Calculated properties

## NaNi2IO6 (No. 146), (10-14) face
r2SCAN+U results
remark: may be polar
specific surface energy: 1.04 J/m²

## CaGa4O7 (No. 15), (100) face
r2SCAN results
specific surface energy: 1.22 J/m²

## CaBi4S7 (No. 8), (20-3) face
r2SCAN+rVV10 results
specific surface energy: 0.51 J/m²

## Zn2Ti3O8 (No. 186), (10-13) face
r2SCAN+U results
specific surface energy: 1.01 J/m²

## NdFe4Co (No. 187), (11-21) face
r2SCAN results
specific surface energy: 1.86 J/m²

## LaRhF6 (No. 148), (02-21) face
r2SCAN results
remark: perhaps lowered by a distortion
specific surface energy: 0.85 J/m²

## Y8ZrN6 (No. 148), (2-1-19) face
r2SCAN results
specific surface energy: 1.20 J/m²

## La2Pd3Si (No. 166), (01-12) face
r2SCAN results
specific surface energy: 1.00 J/m²

## wurtzite-derived Zn3WN4, (110) face
r2SCAN+rVV10 results
specific surface energy: 1.26 J/m²

## Ag2BeGeSe4 (I-4), (102) surface
r2SCAN results
specific surface energy: 0.43 J/m²

## Ti3Co4Zn (No. 166), (01-18) face
r2SCAN results
specific surface energy: 2.36 J/m²

## Hg2Cd2TeSe3 (No. 5), (100) face
r2SCAN+rVV10 results
specific surface energy: 0.37 J/m²

## Cu2ZnSiSe2S2 (Pmn21), (110) surface
r2SCAN results
specific surface energy: 0.26 J/m²

## HoY7O12 (No. 24), (111) face
r2SCAN results
specific surface energy: 1.10 J/m²

## Cu2CoSnS4 (No. 121), (111) face
r2SCAN results
remark: may be polar
specific surface energy: 0.60 J/m²

## MoRh2 (No. 62), (113) face
r2SCAN results
specific surface energy: 2.83 J/m²

## SrPtSi (No. 198), (201) face
r2SCAN+rVV10 results
specific surface energy: 1.33 J/m²

## Ti3W13 (No. 166), (11-26) face
r2SCAN results
specific surface energy: 3.60 J/m²

## BiInO2 (No. 194), (10-10) face
r2SCAN results
specific surface energy: 0.72 J/m²

## double perovskite La2NiTiO6, (11-3) face
r2SCAN+U results
remark: perhaps lowered by a distortion
specific surface energy: 1.21 J/m²

## BaMg2S3 (No. 71), (103) face
r2SCAN results
specific surface energy: 0.63 J/m²

## D019 Ti3In, (10-10) face
r2SCAN results
specific surface energy: 1.80 J/m²

## Ti5Os (No. 12), (010) face
r2SCAN results
specific surface energy: 2.22 J/m²

## CaNiZn (No. 189), (10-10) face, spin-restricted
r2SCAN results
specific surface energy: 0.99 J/m²